First-principles data

Co4 Nb1 Si4 Zr1 in C2/m by GGA-PBE -> D(E) averaged from about 0.2 eV below to about 0.2 eV above E_F 0.488 states/eV per atom
Ag1 Al1 Cu1 Pt1 in F-43m by DFT-LDA -> D(E) averaged from about 0.2 eV below to about 0.2 eV above E_F 0.313 states/eV per atom, average Fermi velocity 10.77 10⁵ m/s